First-principles data

According to TASK, an O vacancy near the a-HfO₂/monolayer-WS₂ interface (interface 1, depth 6.1 Å into a-HfO₂, 3 hafnium neighbors) (remark: one site in one model; one charge is only metastable; the same calculation in HSE06 missed its lab check) has a (+1/0) charge transition level above the VBM of monolayer WS₂ of 2.90 eV.